compound, symmetry, theory, calculated band gap [eV]
Na2PtZn, "P4/mmm, tetragonal", GGA-PBE, 0.00